Computed values

- ordered CdS0.2Se0.2Te0.6 (space group R3m): r2SCAN meta-GGA hole eff. mass (directional harmonic avg.) 0.236 mₑ